Calculated properties

monoclinic cadmium tellurate (#13) by HSE06 → computed min. direct gap 2.72 eV, bandgap calculated with spin–orbit coupling (SOC) 2.32 eV, computed direct band gap with SOC 2.72 eV
monoclinic FrFeI3 (#15) by r2SCAN+U+rVV10 shifted to the HSE06 gap → direct absorption onset at α = 1 μm⁻¹ 3.51 eV, computed E_onset − E_g 0.17 eV, direct absorption onset at α = 10 μm⁻¹ 3.82 eV, direct absorption coefficient at 589 nm 0.00 per μm, ideal PCE at 0.5 μm absorber thickness (direct transitions only) 1.1 %